First-principles data

1. ordered CuIn0.5Al0.5O2 (Imm2), -3% (100) biaxial strain: DFT (PBEsol) maximum first-shell bond length around indium 2.141 Å, ε_zz (z normal to the (100) plane) 2.976 %
2. TlCl (F-43m): DFT-LDA ΔE relative to the B1 phase 158.6 meV atom⁻¹
3. Al3In2GaSe6Te3, free-standing 2D crystal: hybrid DFT (HSE06) calculated lowest direct bandgap 1.805 eV
4. fluorite-type CoSi2 (Fm-3m): PET-OMat-S (machine-learned potential) (remark: without LO-TO splitting) highest-frequency Γ mode without LO–TO splitting 342 cm⁻¹